Compound & Method & Remark & Activation energy from the adsorbed reactant [eV] \\
\hline
Ta(CH$_{3}$)$_{3}$(NH$_{2}$)Cl$_{2}$* dissociation into Ta(CH$_{3}$)$_{3}$Cl$_{2}$* + NH$_{2}$* on the nitrogen-terminated (10-11) surface of ε-TaN & optB88-vdW//rev-vdW-DF2 & the same calculation in rev-vdW-DF2 missed its lab check; a bond is so stretched that an adsorbate may be little more than its pieces; a pose with a barely broken bond is lower; the barrier may be too low, as DFT didn't follow the whole path & 0.11 \\